Compound & Space group & Case & Theory & Remark & ΔE$_{sub}$ [eV] \\
\hline
Au3Ag2In3 & C2/m & Mg substituting for In (next to 4 Ag and 6 Au), 1 in 9 & WC & doubtful: it includes the strain energy of another functional's geometry & -0.98 \\
Mn & I-43m & Ag substituting for Mn (site 4 of 4), 1 in 29 & MACE-MPA-0 (machine-learned potential) & - & 2.22 \\
CuPd$_2$Y$_3$ & P-3m1 & Ag$_{Pd}$ (site 3 of 3), on 1 of 12 sublattice sites & r2SCAN & - & 1.19 \\
GaZnMn$_2$ & P4/mmm & In$_{Ga}$, on 1 of 8 sublattice sites & r2SCAN & - & 0.65 \\
stannite ZnCu$_2$SiTe$_4$ & I-42m & Ru$_{Zn}$, on 1 of 5 sublattice sites & r2SCAN & doubtful & 2.19 \\
Al$_2$Cu$_2$PtIrTi$_2$ & P-4m2 & Si$_{Al}$, on 1 of 8 sublattice sites & HSE06 & - & 0.35 \\
Pd$_2$B & Pnnm & In$_{Pd}$, on 1 of 16 sublattice sites & mBEEF & - & 1.61 \\
CoNbTa & Fmmm & Ir$_{Co}$, on 1 of 12 sublattice sites & BEEF-vdW & - & -0.56 \\
ReSrO$_3$ & C2/m & vanadium on the rhenium site, on 1 of 6 sublattice sites & r2SCAN & - & -1.63 \\
ZnFr$_2$F$_4$ & I4/mmm & O$_{F}$ (next to 1 Zn), on 1 of 20 sublattice sites & HSE06 & doubtful: it includes the strain energy of another functional's geometry & 3.91 \\
ordered Mg$_{0.75}$Cd$_{0.25}$Te & P-4m2 & Se$_{Te}$ (next to 2 Cd and 2 Mg), on 1 of 16 sublattice sites & PET-OMat-S (machine-learned potential) & - & -0.46 \\
Zn$_7$Rh & Fm-3m & Ir$_{Rh}$, on 1 of 4 sublattice sites & PBEsol & - & 0.52 \\
ordered PtS$_{1.6}$Se$_{0.4}$ & P-3m1 & As$_{Se}$, on 1 of 6 sublattice sites & rVV10 & - & 0.47 \\
In$_6$Ag$_2$Au$_5$Sb$_2$ & P1 & Pb$_{In}$ (site 4 of 6), on 1 of 12 sublattice sites & r2SCAN & - & 0.43 \\
infinite-layer CuCaO$_2$ & - & Ta$_{Cu}$, on 1 of 8 sublattice sites & MACE-MPA-0 (machine-learned potential) & - & -3.71 \\
W2SSeTe2 & P3m1, trigonal & P substitutional on Se, 1 out of 4 & rev-vdW-DF2 & - & 0.99 \\
HgPo & P3$_1$21 & Cu$_{Hg}$, on 1 of 12 sublattice sites & PET-MAD-S 1.6 (machine-learned potential) & - & 0.60 \\
Sn$_2$Cd$_2$AsSb$_3$ & C2 & Bi$_{Cd}$, on 1 of 8 sublattice sites & HSE06 & doubtful & 1.68 \\
Ga$_2$Te$_3$ & I4$_1$md & Si$_{Ga}$, on 1 of 12 sublattice sites & MACE-MPA-0 (machine-learned potential) & - & 0.92 \\
Ca$_4$O$_3$F$_2$ & C2/m & Cl$_{O}$ (6-fold site), on 1 of 9 sublattice sites & HSE06 & doubtful: two programs disagree under PBEsol & 3.58 \\
TiNaCsO$_3$ & Cmcm & Br$_{O}$ (6-fold site), on 1 of 24 sublattice sites & MACE-MPA-0+D3(BJ) (machine-learned potential) & doubtful: it relaxed to a cell whose proportions differ from the given one's by over 8% & 3.39 \\
TlSe-type In$_{0.5}$Ga$_{0.5}$Te & - & Cu$_{Ga}$, on 1 of 8 sublattice sites & r2SCAN & - & 1.39 \\
Fe$_4$MoTa & F-43m & W$_{Mo}$, on 1 of 4 sublattice sites & PBEsol & - & -0.07 \\
Al$_2$Ga$_4$P$_3$Sb$_3$ & Cm & Ge$_{Al}$ (next to 2 P and 2 Sb), on 1 of 6 sublattice sites & PBEsol & - & 1.29 \\